Computed values

According to vdW-DF-cx, ordered Ga0.2Al0.8As0.4Sb0.6 (I-4m2) (remark: doubtful: it includes the strain energy of another functional's geometry) has a heat of formation of -0.21 eV/atom.

According to LDA, Mg2ScPd3 (P4/mmm) (remark: doubtful: it includes the strain energy of another functional's geometry) has a heat of formation of -0.81 eV/atom.

At the TM level, FePt2Ni (P4/mmm) shows a mean density of states in a window of roughly ±0.2 eV centred on EF of 0.743 states/eV per atom, an average Fermi velocity of 3.923 10⁵ m/s, a spin polarization near the Fermi level of -56.74 % and a largest atomic spin magnetic moment of 3.199 μ_B.

At the PET-OMAD-S (machine-learned potential) level, Sc5AlN6 (Pmmm) (remark: without LO-TO splitting) shows a maximum zone-center phonon frequency (no LO-TO splitting) of 699 cm^-1.

At the GGA-PBEsol level, cubic BaFeO3 (Pm-3m) (+2.4% biaxial strain in the (111) plane) shows a minimum optical phonon frequency ω_min at the Γ point (imaginary modes negative) of 109.4 cm^-1.

At the GGA-PBEsol level, C40 VSi2 (P6222) (+1.2% uniaxial strain along [11-20]) (remark: without LO-TO splitting) shows a maximum zone-center phonon frequency (no LO-TO splitting) of 427 cm^-1.

At the r²SCAN level, ordered Hf0.5Zr0.5SnS4 (C2/m) shows a volume per atom of 23.8 Å³/atom.

According to PBEsol+DMFT, Sc5RuAl4 (P4/mmm) has a theoretical bandgap energy of 0.00 eV.